First-principles data

gamma-molybdenum monocarbide, Mo-site Zn, 1/18 substitution; PET-OMat-S (machine-learned potential); ΔE_sub: 3.61 eV
CdPb2S2Se [I4/mmm], Pb-site Ga, 1/10 substitution; LDA (remark: doubtful: it includes the strain energy of another functional's geometry); ΔE_sub: 0.57 eV
calcium titanium oxide CaTi2O4 [Cmcm], Ti-site Pb, 1/12 substitution; r²SCAN; ΔE_sub: 5.81 eV
HfCl2Br2 [P2/c], Bi substituting for Hf, 1 in 6; MS-B86bl (remark: doubtful: it includes the strain energy of another functional's geometry); ΔE_sub: 5.57 eV
β-Nb2C [P-31m], In substituting for Nb, 1 in 18; GGA-PBEsol; ΔE_sub: 3.17 eV
platinum copper sulfide Pt2CuS4 [P-1], S-site I (next to 2 Cu and 2 Pt), 1/24 substitution; r2SCAN+D3(BJ)+SOC (remark: doubtful: it includes the strain energy of another functional's geometry); ΔE_sub: 1.15 eV
cobalt copper fluoride CoCuF6 [C2/m], Cu-site Cd, 1/4 substitution; r²SCAN (remark: doubtful: it includes the strain energy of another functional's geometry); ΔE_sub: -1.00 eV
CrF5SZn [P1], Zn-site Ga (4-fold site), 1/4 substitution; HSE; ΔE_sub: -0.81 eV
lithium sodium carbonate [P-62m], O-site Cl (5-fold site), 1/18 substitution; MACE-MPA-0 (machine-learned potential); ΔE_sub: 3.52 eV
intermetallic Co2Al5 [P6_3/mmc], Al-site Cd (next to 10 Al and 3 Co), 1/20 substitution; SOGGA; ΔE_sub: 1.05 eV
indium gallium aluminum arsenide InGa5AlAs7 [Cm], As-site S (site 7 of 7), 1/21 substitution; LDA (remark: doubtful: it includes the strain energy of another functional's geometry); ΔE_sub: 0.11 eV
intermetallic RhNi3Al4 [P4/mmm], Ni-site Mn (site 1 of 2), 1/12 substitution; N12; ΔE_sub: 0.79 eV
Rh3Bi2Se2 [C2/m], Cl substituting for Se, 1 in 8; r2SCAN+SOC (remark: doubtful: it includes the strain energy of another functional's geometry); ΔE_sub: 0.02 eV
C2N3Nb4V [P3m1], vanadium-site Co, 1/4 substitution; HSE (remark: doubtful); ΔE_sub: 2.08 eV
strontium niobium nitride Sr2NbN3 [C2/c], Nb-site Ir, 1/4 substitution; GGA-PBEsol; ΔE_sub: 5.19 eV
rhombohedral KNbO3 [R3m], Cs substituting for K, 1 in 9; AM05 (remark: doubtful: it includes the strain energy of another functional's geometry); ΔE_sub: 1.04 eV
Sr2In3 [C2/m], Hg substituting for In (site 1 of 3), 1 in 18; r²SCAN; ΔE_sub: 0.26 eV
NbSe5Te3W3 [P3m1], Se-site Br (site 3 of 5), 1/15 substitution; optB88-vdW (remark: doubtful: it includes the strain energy of another functional's geometry); ΔE_sub: 1.17 eV
intermetallic TaCo2Cu [Fm-3m], Ta-site Mn, 1/8 substitution; GGA-PBEsol; ΔE_sub: 1.28 eV
As3Ga2In3Sb2 [F222], Ga-site Ge, 1/6 substitution; GGA-PBEsol; ΔE_sub: 0.90 eV
Sr3MnFeO7 [I4mm], N substituting for O (next to 1 Fe and 1 Mn), 1 in 28; GGA-PBEsol; ΔE_sub: 4.10 eV
intermetallic Pd3Ag13 [Amm2], Ag-site Zn (site 4 of 7), 1/26 substitution; r²SCAN; ΔE_sub: -0.05 eV
intermetallic TiIrCo4 [F-43m], Co-site Rh, 1/16 substitution; r²SCAN (remark: doubtful); ΔE_sub: 0.33 eV
dicalcium cuprate [Immm], Cu-site In, 1/5 substitution; vdW-DF3-opt1 (remark: doubtful: it includes the strain energy of another functional's geometry); ΔE_sub: 0.60 eV
Ba3ScNb2O9 [P-3m1], Ca substituting for Ba (site 2 of 2), 1 in 6; r²SCAN (remark: doubtful: it includes the strain energy of another functional's geometry); ΔE_sub: 0.75 eV
CSi11 [P3m1], C-site B, 1/4 substitution; HSE (remark: doubtful: it includes the strain energy of another functional's geometry); ΔE_sub: -0.98 eV
cadmium tin phosphide chalcopyrite, Cd-site Sc, 1/8 substitution; r2SCAN+D3(BJ)-ATM; ΔE_sub: -0.95 eV
CdI2-type SiS2 [P-3m1], Te substituting for S, 1 in 48; LDA (remark: doubtful: it includes the strain energy of another functional's geometry); ΔE_sub: 1.86 eV
intermetallic In8GaSn6 [R-3], In-site Si (13-fold site), 1/16 substitution; GGA-PBEsol; ΔE_sub: 0.73 eV
perovskite O3TiY [Pnma], O-site Ge (4-fold site), 1/24 substitution; MACE-MPA-0 (machine-learned potential); ΔE_sub: 7.65 eV
TaCo2Al [Fm-3m], W substituting for Co, 1 in 16; r²SCAN; ΔE_sub: 2.20 eV
scandium indium fluoride ScInF4 [P-1], Sc-site Ti, 1/6 substitution; LDA (remark: doubtful: it includes the strain energy of another functional's geometry); ΔE_sub: 2.75 eV